DFT results

## TiTa6W5 (Amm2)
r2SCAN results
magnetization M: 0.0 μB per atom

## NaBiGeTe3 (P3m1)
derived from AMSET without the carriers' screening of phonons (r2SCAN's bands fitted to HSE06's, with spin-orbit coupling), and from the phonons' Boltzmann equation (r2SCAN+rVV10) results
peak n-type ZT at 600 K with the lattice thermal conductivity scaled from 300 K: 0.618

## stannite copper zinc germanium sulfide
r2SCAN+rVV10 results
formation energy per atom: -0.6 eV atom⁻¹

## CdZn3S4 (P3m1)
Boltzmann equation in the hybrid HSE06 results
relative coherence contribution to the lattice thermal conductivity at 300 K (BTE, HSE06): 0.68 %
κ<sub>L</sub> anisotropy (max/min) at 300 K from the HSE06 phonon BTE: 1.28
smallest eigenvalue of κ<sub>lat</sub> (HSE06, phonon BTE, T = 300 K): 11.24 W/mK
HSE06-BTE average phonon linewidth normalized by frequency at 300 K: 1.87 %
HSE06 lattice thermal conductivity κ<sub>lat</sub> at 300 K, averaged over x, y and z: 13.3 W/mK

## Ca5Ag2Bi (I4/mcm), (102) surface
r2SCAN results
E<sub>vac</sub> − E<sub>F</sub>: 3.0 eV

## ScCoSn (Pnma, no. 62)
r2SCAN results
density: 6.64 g/cm³
energy relative to competing phases: 23 meV/atom
cohesive energy: 4.43 eV atom⁻¹
DOS(E<sub>F</sub>): 0.32 per eV per atom

## Sr<sub>3</sub>Ga<sub>3</sub>N<sub>5</sub> (P-1, no. 2)
HSE06 results
κ<sub>L</sub> along the highest-κ<sub>L</sub> direction (BTE, HSE06, 300 K): 4.22 W/mK

## Li<sub>2</sub>Ti<sub>3</sub>O<sub>7</sub> (lithium trititanate) (P2<sub>1</sub>/m, no. 11)
HSE06 results
atomic volume: 11 Å^3/atom

## Ca4Ni3C5 (C2/m)
r2SCAN results
magnetization M: 0.0 μB per atom

## La<sub>2</sub>MgAl<sub>3</sub> (R-3m, no. 166)
r2SCAN results
minimum over directions of the phonon-limited resistivity ρ at 300 K (r2SCAN, with SOC correction if any): 29.33 μΩ-cm

## LiYB<sub>12</sub> (Fm-3m, no. 225)
r2SCAN results
magnetization M: 0.0 μB per atom

## δ-yttrium sulfide (P2<sub>1</sub>/m, no. 11)
HSE06 results
calculated band gap E<sub>g</sub>: 2.4 eV
experiment: band gap = 2.58 eV (monoclinic)

## Sr<sub>2</sub>GeSe<sub>4</sub> (Ama2, no. 40)
r2SCAN results
bulk elastic modulus: 31 GPa

## ordered HgSe<sub>0.875</sub>S<sub>0.125</sub> (F-43m, no. 216)
HSE06 results
formation energy per atom: -0.3 eV atom⁻¹

## AgZnInSe<sub>3</sub> (C222<sub>1</sub>, no. 20), (310) surface
r2SCAN results
valence band maximum below the vacuum level: 5.8 eV

## rhombohedral Sb2Te3 (R-3m), start: HSE06
G0W0@HSE06 with spin-orbit coupling results
class margin from G₀W₀ quasiparticle energies: 0.15 eV
E<sub>inv</sub> (G0W0, negative for inverted bands): -0.15 eV

## Cu2ZnSiTe4 (I-4)
DD-RSH-CAM with spin-orbit coupling results
calculated band gap E<sub>g</sub>: 1.2 eV
experiment: Cu2ZnSiTe4 (tetragonal, I-42m): band gap = 1.47 eV

## LaRh<sub>3</sub>B<sub>2</sub> (P6/mmm, no. 191)
PBEsol results
Allen–Dynes logarithmic average frequency: 15.9 meV
defect-free London length λ<sub>L</sub>: 50 nm
intrinsic coherence length ξ<sub>0</sub>: 86 nm
superconducting gap anisotropy on the Fermi surface: 78 %
twice the first moment of the Eliashberg function α²F(ω): 515 meV²

## NaGaTe₂ (I4/mcm, #140)
r2SCAN+rVV10 results
proportion of the positive part of the thermal expansion coefficient α at 300 K cancelled by phonons with Grüneisen parameter γ < 0, from the r2SCAN functional: 0.00 %
adiabatic compression heating coefficient at 300 K calculated with r²SCAN including dispersion: 18 K/GPa

## Y<sub>3</sub>Cu<sub>3</sub>Sb<sub>4</sub> (I-43d, no. 220)
r2SCAN results
atomic volume: 22 Å^3/atom

## Hg<sub>2</sub>ZnO<sub>3</sub> (Cmc2<sub>1</sub>, no. 36)
r2SCAN results
bulk elastic modulus: 109 GPa

## DyAl<sub>2</sub>Si<sub>2</sub> (P-3m1, no. 164)
r2SCAN results
density: 4.55 g/cm³
energy relative to competing phases: -6 meV/atom
DOS(E<sub>F</sub>): 0.30 per eV per atom

## BaHfN<sub>2</sub> (P4/nmm, no. 129)
PBEsol, with HSE06's band energies results
hole momentum relaxation time: 15 fs
mobility of holes in the c direction for tetragonal, trigonal or hexagonal symmetry: 13 cm2/V·s
hole mobility μ<sub>h</sub> along the most favorable axis, calculated with full matrix elements: 52 cm2/V·s
abs(S) at n<sub>h</sub> = 10¹⁸ cm⁻³ (same model): 470 μV/K
hole DOS effective mass from the HSE06 band structure: 0.94 m0
basal-plane electron mobility (tetragonal, trigonal or hexagonal crystal): 130 cm2/V·s

## Sc3MgIn4 (I4/mmm)
r2SCAN results
calculated band gap E<sub>g</sub>: 0.0 eV

## PbSb<sub>2</sub>Te<sub>4</sub> (R-3m, no. 166)
r2SCAN's bands fitted to HSE06's (with spin-orbit coupling) results
E<sub>g</sub> of the adopted band structure in HSE06 with spin-orbit interaction: 0.15 eV

## NaInSe<sub>2</sub> (I-42d, no. 122)
r2SCAN+rVV10 results
static dielectric constant: 8

## Ag2S3 (Fdd2)
r2SCAN+rVV10 results
density: 4.64 g/cm³
energy relative to competing phases: 113 meV/atom
cohesive energy: 3.10 eV atom⁻¹

## Tl2Hg5Te8 (I-4m2)
r2SCAN+rVV10 results
calculated band gap E<sub>g</sub>: 0.0 eV

## Ti<sub>4</sub>WC<sub>4</sub>N (R-3m, no. 166)
Eliashberg theory (on r2SCAN's linear response, with PBEsol's spin-orbit correction) results
linear specific heat coefficient γ<sub>el</sub> (r2SCAN, incl. any SOC correction): 14.58 mJ/(mol K²)
superconducting transition temperature from anisotropic Eliashberg theory in r2SCAN, including any correction for spin-orbit coupling: 11.2 K
EPC constant λ: 0.84
isotropic Eliashberg T<sub>c</sub>: 10.5 K
r2SCAN Fermi-surface spread of the superconducting gap Δ<sub>k</sub>, including any spin-orbit correction: 69 %
clean-limit London penetration depth (r2SCAN, with any spin-orbit correction): 56 nm

## UIr<sub>2</sub>Si<sub>2</sub> (I4/mmm, no. 139)
r2SCAN results
G: 120 GPa
Young's modulus E: 296 GPa

## ordered Hf<sub>0.5</sub>Ti<sub>0.5</sub>N (P4/mmm, no. 123)
r2SCAN results
G: 182 GPa
Young's modulus E: 451 GPa

## ZrNb<sub>5</sub>C<sub>6</sub> (C2/m, no. 12)
r2SCAN results
G: 207 GPa
Young's modulus E: 504 GPa